PBEsol run on rock-salt SrTe (Fm-3m), +3% biaxial strain in the (001) plane finished: static dielectric constant = 12.9